Calculated properties

We ran transition-state theory on rev-vdW-DF2//r2SCAN+rVV10 (no better than guessing on published processes) on the initial uptake of (2,4-dimethylpentadienyl)(ethylcyclopentadienyl)ruthenium after the inhibitor pyridine (100 Pa; a layer with a one-molecule gap in each cell wherever it stays) on uncovered TiN(100) compared with amorphous SiO$_2$ having an OH density of 4.1 nm⁻² (P$_{prec}$ = 10 Pa) (remark: this method missed its lab check on sticking probabilities; first steps on ideal surfaces, not a film's selectivity; one patch of a glass that a learned potential made; the slab has a lower form; this approach missed its lab check on selectivity; uptake on SiO2 is rough; uptake on TiN(100) may be too low) and found that its log10(rate on TiN(100) / rate on SiO$_2$) at 250 °C is -53.5 and its log10(rate on TiN(100) / rate on SiO$_2$) at 350 °C is -45.9.